Computed values

Formula & Space group & Functional & Bulk modulus [GPa] \\
\hline
Cd$_{2}$ZnSe$_{2}$S & Cmc2$_{1}$, orthorhombic & r2SCAN meta-GGA & 59 \\
CaPdIn & Pnma & r2SCAN meta-GGA & 68 \\
scandium gallium telluride Sc$_{10}$Ga$_{3}$Te$_{3}$ & P$\bar{6}$2m, hexagonal & r²SCAN+rVV10 & 81 \\
Ca3ZnO4 & P4/mmm & r2SCAN meta-GGA & 123 \\
Sn$_{3}$GeO$_{8}$ & Immm, orthorhombic & r2SCAN meta-GGA & 213 \\
Zr-Ag-Pb compound Zr$_{5}$AgPb$_{3}$ & P6$_{3}$/mcm, hexagonal & r2SCAN meta-GGA & 108 \\
BaInSb & Pnma & r²SCAN+rVV10 & 33 \\
Sr8PtN4 & R-3m & r²SCAN+rVV10 & 37 \\
barium pentatitanate & P2$_{1}$/c, monoclinic & r2SCAN meta-GGA & 140 \\
cobalt aluminum oxide Co$_{3}$AlO$_{6}$ & R3, rhombohedral & r²SCAN+U & 269 \\
La7Sn3N2 & Cmmm & r2SCAN meta-GGA & 60 \\
Hf2V3Co & R-3m & r²SCAN+rVV10 & 178 \\